Calculated properties

NiAg$_3$ in I4/mmm, #139 by LDA => DOS within ~0.2 eV of E$_F$ 0.468 states/eV per atom, mean carrier speed at the Fermi energy 6.052 10⁵ m/s
Ta$_2$Au$_2$In in I4/mmm, #139 by optB88-vdW => DOS within ~0.2 eV of E$_F$ 0.855 states/eV per atom
IrPdGe in P-62m by HSE06 => DOS within ~0.2 eV of E$_F$ 0.451 states/eV per atom
Ca2AgAl7 in P4mm by SG4 => DOS within ~0.2 eV of E$_F$ 0.227 states/eV per atom
MgY$_3$N in Pm$\bar{3}$m, #221, biaxially strained by +3% in the (001) plane, cell otherwise fixed by LDA (VWN) (remark: doubtful: the average over energy may be far from the value at the Fermi level itself, and can even change the other way) => DOS within ~0.2 eV of E$_F$ 1.109 states/eV per atom
CrRh2 in P63/mmc, +2% biaxial strain in the (11-20) plane by r²SCAN+rVV10 => DOS within ~0.2 eV of E$_F$ 0.781 states/eV per atom, strain energy per atom 17.53 meV/atom, average in-plane stress (tensile positive) 10.51 GPa
V$_2$Al in Cmcm, #63, under 3 GPa pressure by r2SCAN => DOS within ~0.2 eV of E$_F$ 0.804 states/eV per atom
Zr2Si2TeSe in P4mm by LDA => DOS within ~0.2 eV of E$_F$ 0.093 states/eV per atom
SnHf3CGe3 in P3m1, on the lattice of SnPb3CGe3 by HSE06 => DOS within ~0.2 eV of E$_F$ 0.159 states/eV per atom
FeIrNi in I4mm, #107 by MN15-L => DOS within ~0.2 eV of E$_F$ 0.891 states/eV per atom, mean carrier speed at the Fermi energy 3.868 10⁵ m/s, DOS spin polarization near E$_F$ -39.80 %, maximum local spin moment 3.192 μ_B
GaGe in Cm, #8 by optPBE-vdW => DOS within ~0.2 eV of E$_F$ 0.245 states/eV per atom, mean carrier speed at the Fermi energy 9.540 10⁵ m/s
Co$_4$HfNbSi$_4$ in Cmmm, #65 by r²SCAN+rVV10 => DOS within ~0.2 eV of E$_F$ 0.411 states/eV per atom
Mo$_2$GaC MAX phase in P6$_3$/mmc, #194, uniaxial [1$\bar{1}$00] strain of -2% by AM05 => DOS within ~0.2 eV of E$_F$ 0.535 states/eV per atom, strain energy per atom 3.919 meV/atom, axial stress under uniaxial loading (tensile positive) -4.860 GPa
SrVNiAs2 in I-4m2 by r2SCAN => DOS within ~0.2 eV of E$_F$ 0.425 states/eV per atom, DOS spin polarization near E$_F$ 36.28 %, polycrystalline shear modulus in the Voigt-Reuss-Hill approximation 31.99 GPa, aggregate Young's modulus Y (VRH) 83.29 GPa, C11 139.0 GPa, C12 39.21 GPa
BaZrAs$_2$ in P6$_3$/mmc, #194 by r2SCAN => DOS within ~0.2 eV of E$_F$ 0.154 states/eV per atom
Ti$_4$ZnCoN$_2$ in Amm2, #38, (010) plane strained biaxially by -2.4% by r2SCAN => DOS within ~0.2 eV of E$_F$ 0.545 states/eV per atom, strain energy per atom 19.61 meV/atom, average in-plane stress (tensile positive) -11.37 GPa